Simulation summary

Within HISS+SOC, a thin (110)-oriented layer of YSi2 (about 8 Å thick, with lutetium in place of the outermost yttrium) is found to have a vacuum work function of 3.97 eV.

Within rev-vdW-DF2, the (0001) facet of trigonal Pt7Ag2 (#162) (20.7 Å thick film) is found to have a vacuum work function of 5.96 eV.

The (100) facet of tetragonal Zr2PdH2 (#139) (4.7 Å thick film) was studied in HSE12s+SOC, where its vacuum work function equals 4.03 eV.

Within rev-vdW-DF2, the (110) facet of tetragonal NbRu3Ge2 (#123) (4.2 Å thick film) is found to have a vacuum work function of 4.81 eV.

Within DFT-PBEsol, the (110) facet of tetragonal Ta3Mo3C4 (#99) (4.4 Å thick film) is found to have a vacuum work function of 3.69 eV.

Within DFT-HSE06, a (100) film of NiAu5 (about 13 Å thick ({100} on the underlying tetragonal axes), with Cu for the outermost Au) (remark: doubtful) is found to have a vacuum work function of 4.55 eV.

Within DFT-PBEsol, the (110) surface of MnRhCoGa (F-43m) (8.2 Å film) is found to have a vacuum work function of 4.72 eV.

The (001) facet of monoclinic Mn2VS4 (#12) (10.4 Å thick film) was studied in DFT-HSE06 (remark: doubtful), where its vacuum work function equals 5.64 eV.

The (10-10) facet of trigonal Sc3Sb2S (#164) (13.6 Å thick film) was studied in DFT-HSE06, where its vacuum work function equals 3.49 eV.

Within DFT-HSE06, the (10-10) facet of hexagonal Ca3NiIn3Ge2 (#189) (12.6 Å thick film) is found to have a vacuum work function of 3.27 eV.

Within DFT-PBEsol, the (010) facet of monoclinic MgRh2Zn3 (#11) (4.0 Å thick film) is found to have a vacuum work function of 3.73 eV.

Within r2SCAN+D3(BJ), the (10-10) facet of hexagonal ScAgGa (#189) (6.4 Å thick film) is found to have a vacuum work function of 3.94 eV.

Within DFT-r2SCAN, the (11-20) facet of trigonal Mn6CN2 (#162) (4.7 Å thick film) (remark: doubtful) is found to have a vacuum work function of 3.53 eV.

Within WC, a thin (001)-oriented layer of Ag4Cu (≈9-Å-thick layer, film plane {111} in the underlying cubic frame, outermost Ag exchanged for Au) is found to have a vacuum work function of 5.20 eV.

The (101) facet of tetragonal PtAu (#129) (10.6 Å thick film) was studied in HSE12s, where its vacuum work function equals 5.28 eV.

Within AM05, the (100) facet of tetragonal BaPdSi3 (#107) (8.7 Å thick film) is found to have a vacuum work function of 3.21 eV.

Within HISS, the (001) surface of MgRh2Si (Cmcm) (17.5 Å film) is found to have a vacuum work function of 3.79 eV.

The (010) facet of monoclinic AgCuGeSe3 (#9) (6.0 Å thick film) was studied in DFT-PBEsol (remark: doubtful), where its vacuum work function equals 5.24 eV.

The (11-20) facet of trigonal TaNbW4 (#164) (4.5 Å thick film) was studied in optPBE-vdW, where its vacuum work function equals 4.68 eV.

Within HISS, the (0001) facet of trigonal Pd2SnSe3 (#164) (15.0 Å thick film) is found to have a vacuum work function of 4.72 eV.

Within DFT-r2SCAN, the (100) facet of tetragonal Zr4Ag3 (#139) (8.4 Å thick film) is found to have a vacuum work function of 3.38 eV.

The (110) facet of tetragonal Ca3Pd2Au (#123) (4.9 Å thick film) was studied in r2SCAN+SOC, where its vacuum work function equals 2.69 eV.

Within SG4, the (11-20) facet of trigonal K2MgCoH6 (#164) (8.6 Å thick film) is found to have a vacuum work function of 2.38 eV.

A thin (10-10)-oriented layer of Ba2LaAg6 (t_film ≈ 7 Å, surface ∥ parent {11-20}_hex, Cd replacing the outermost Ag) was studied in DFT (LDA), where its vacuum work function equals 3.44 eV.

Within DFT-HSE06, the (11-20) facet of rhombohedral Pt2PdGe4 (#166) (4.0 Å thick film) is found to have a vacuum work function of 4.62 eV.

The (100) facet of tetragonal ScTi2PtN (#140) (5.7 Å thick film) was studied in r2SCAN+SOC, where its vacuum work function equals 2.98 eV.

The (10-10) facet of hexagonal Ca2Ag (#189) (7.1 Å thick film) was studied in GAM, where its vacuum work function equals 2.71 eV.

Within HSE12s, the (010) facet of orthorhombic Pd4BiAs3 (#44) (18.0 Å thick film) is found to have a vacuum work function of 5.15 eV.

The (101) facet of tetragonal GdFe2B2 (#139) (10.0 Å thick film) was studied in DFT-PBEsol, where its vacuum work function equals 4.86 eV.

The (010) facet of monoclinic IrSb2 (#14) (9.8 Å thick film) was studied in HSE12, where its vacuum work function equals 4.78 eV.

Within rev-vdW-DF2, the (010) facet of TiAs2-type HfSb2 (18.7 Å thick film) is found to have a vacuum work function of 4.90 eV.

Within DFT-HSE06, the (10-10) surface of Ti6AuAs2 (P-62m) (12.1 Å film) is found to have a vacuum work function of 4.13 eV.